We ran DD-r²SCANH on Cl6 Li1 Rb1 Sn1 (space group P312) (biaxial ε∥ = +0.8%, (0001) plane) and found that its calculated energy gap is 6.7 eV.